DFT results

When a Sn atom occupying a vanadium lattice site (Sn_V) in cubic perovskite F3RbV (1 in every 8 substituted) is calculated with DFT-PBEsol, the a-axis length is 4.220 Å, the average distance from the dopant site to its 6 nearest neighbors is 2.241 Å and the atomic volume change ΔΩ/Ω_0 is 5.258 %. When a Ru atom occupying a Fe lattice site (Ru_Fe) (next to 4 Fe and 8 Ni) in CoFe3Ni2 (space group P4/mmm, No. 123) (16.7% Ru doping, +1% biaxial strain in the (001) plane) is calculated with DFT-PBE, the a-axis length is 2.542 Å, the cell length c is 10.71 Å, the average distance from the dopant site to its 12 nearest neighbors is 2.562 Å and the atomic volume change ΔΩ/Ω_0 is 1.307 %.